{"compound": "CrF3", "space_group": "Pm-3m", "method": "DFT (PBEsol)", "volume [Å³ per atom]": 8.7}
{"compound": "YHg2Ga2", "space_group": "I4/mmm", "method": "PET-OMat-S (machine-learned potential)", "volume [Å³ per atom]": 22.5}